Calculated properties

With r²SCAN, we obtain for IrFe4Ta (space group P3m1, #156) an incompressibility of 205 GPa.

With G0W0 with spin-orbit coupling, we obtain for Sn2Li2S3 (space group C2/c, #15) a calculated bandgap energy of 1.14 eV.

Calculations on ordered Ba0.5Ca0.5Te (space group R-3m, #166) with r²SCAN+rVV10 yield a net spin moment of 0.00 Bohr magnetons per atom.

With r²SCAN, we obtain for Dy2Sc3S6 (space group C2/m) an elongation of the equilibrium crystal habit of 1.02, a flatness of the equilibrium crystal shape of 1.002, an area fraction of the dominant facet family in the Wulff shape of 66 %, an average surface energy γ_avg of the Wulff particle of 0.64 J/m^2, an energy of formation for a particle 5 nanometres in size of -2.156 eV per atom and a Wulff shape sphericity Ψ of 0.81.

With r²SCANh, we obtain for Cd7Si8BiAs4P12 (space group P1, #1) a volume per atom of 22.1 Å³/atom.

Calculations on the (112) surface of C16 Zr2Ni (space group I4/mcm) (no spin) with r²SCAN+rVV10 yield a work function φ of 3.69 eV.

With r²SCAN, we obtain for Au2MgScSi2 (space group P-6m2, #187) a shear modulus of 59 GPa and an elastic modulus of 151 GPa.

With r²SCAN, we obtain for IrTiSi (space group Pnma, #62) a formation energy from the elements of -1.07 eV per atom.

With DD-r²SCANH with spin-orbit coupling, we obtain for Ba2OTe (space group P4/nmm, #129) a DD-r2SCANH minimum direct gap minus fundamental gap of 0.00 eV.

Calculations on ordered Mg0.75Hg0.25S (space group P-43m, #215) with r²SCAN yield an incompressibility of 59 GPa.

Experiment gives CoP3 (Im-3) a formation enthalpy of -48.9 kcal/mol (298 K). With r²SCAN, we obtain for CoP3 (space group Im-3, #204) a formation energy from the elements of -0.51 eV per atom.

Calculations on PrAsO3 (space group P2_1/c, #14) with HSE (remark: 4f levels left out) yield a calculated bandgap energy of 4.33 eV.

With RPBE against the same mixture relaxed again, we obtain for BaCuBi (space group P63/mmc) (compare: mixture) an energy above the competing-phase mixture (RPBE) of 21 meV atom⁻¹.

With r²SCAN, we obtain for a neutral In-site vacancy (VIn) in InDy2Se (space group P6_3/mmc, #194) (remark: 4f moments left out) a change in net magnetic moment per vacancy of 0.00 Bohr magnetons.

Calculations on a neutral S-site vacancy (VS) in PtAgSbS2 (space group Cmc2_1, #36) (sulfur-rich environment) with r²SCAN yield a formation enthalpy of 1.54 eV.

With r²SCAN, we obtain for IrDyGe (space group Pnma, #62) a shear modulus of 70 GPa and an elastic modulus of 182 GPa.

With r²SCAN, we obtain for hexagonal SnFe3 an incompressibility of 116 GPa.

Calculations on ordered Mg0.5Hg0.25Zn0.25Se (space group I-42m, #121) with DD-r²SCANH with spin-orbit coupling yield a calculated bandgap energy of 2.40 eV.

Calculations on the (10-12) SnLu4N3 surface (space group P6_3/mmc, #194) with r²SCAN yield a surface formation energy of 1.60 J/m^2.

Calculations on the (0001) AlV2N surface (space group P6_3/mmc, #194) with r²SCAN (remark: on the V side of (0001), with the saddle 0.38 eV below the gas) yield a r2SCAN H2O(g) dissociative chemisorption barrier of 0.00 eV.

With the study of doping limits (r²SCAN+rVV10, against HSE06's band edges), we obtain for GaZnAgSe3 (space group Cm, #8) an n-type dopability limit below the conduction-band minimum (CBM) of 0.356 eV and a lowest Fermi level attainable by p-type doping, referenced to the VBM of -0.09 eV.

Calculations on Ti3Tc2Zn (space group P-3m1) with r²SCAN+rVV10 yield a net spin moment of 0.00 Bohr magnetons per atom.

With the study of a defect in HSE06 (with r²SCAN's lattice and size correction), we obtain for a substitutional Mn impurity at the Ca site (MnCa) in MgCa3O4 (space group Cmmm, #65) a donor ionisation energy E_C − E_D calculated with HSE06 of 3.47 eV and a depth of the deepest CTL from the closest band edge (HSE06 hybrid functional) of 2.17 eV.

With r²SCAN, we obtain for Mo15Se19 (space group R-3c, #167) a volumetric mass density of 6.14 g cm⁻³, an energy above the lowest-energy combination of other phases of 49 meV atom⁻¹, an E_coh per atom of 4.48 eV per atom and a DOS(E_F) of 0.49 per eV per atom.

With r²SCAN, we obtain for BiSe2 (space group P21/c) (no spin) a calculated min. direct gap of 1.00 eV.

Calculations on the (311) cubic Laves phase Rh2Y surface with the study of a molecule's splitting in DFT (r²SCAN, on a path from the gas that only a learned potential relaxed) (remark: on (311)) yield a r2SCAN H2(g) dissociative chemisorption barrier of 0 eV.

Calculations on DyCoSn (space group Pnma) with GGA-PBEsol (remark: 4f moments left out; the magnetic order is undecided) yield a highest magnetic moment on any atom of 0.35 Bohr magnetons, a magnetic polarization J of 0.00 T, a magnitude of the spin polarization at the Fermi level of 0.00 % and an E(lowest non-FM order) − E(FM) of -2 meV per magnetic atom.

With r²SCAN, we obtain for RuCo2Dy5 (space group I4/mcm, #140) a volumetric mass density of 9.64 g cm⁻³, an energy above the lowest-energy combination of other phases of 51 meV atom⁻¹ and a DOS(E_F) of 0.65 per eV per atom.

Calculations on Ca12HfTi11(BO3)24 (space group P-1) with r²SCAN yield a formation energy from the elements of -3.06 eV per atom.

Calculations on scheelite NbGdO4 with r²SCAN yield a highest magnetic moment on any atom of 6.89 Bohr magnetons, a magnetic polarization J of 0.00 T and an E(lowest non-FM order) − E(FM) of -1 meV per magnetic atom.

With r²SCAN, we obtain for the (031) surface of Hf2Rh5Ga (space group Pbam) a surface formation energy of 2.39 J/m^2.

With r²SCAN+rVV10, we obtain for Hf3Rb2Te6 (space group C2/m, #12) an elongation of the equilibrium crystal habit of 1, a flatness of the equilibrium crystal shape of 1.09, an area fraction of the dominant facet family in the Wulff shape of 48 %, an average surface energy γ_avg of the Wulff particle of 0.337 J/m^2, an energy of formation for a particle 5 nanometres in size of -0.967 eV per atom and a Wulff shape sphericity Ψ of 0.87.